WZrSeTe$_{3}$ (P3m1) was studied in RPBE, where its density of states within about 0.2 eV of the Fermi energy equals 0.305 states/eV per atom.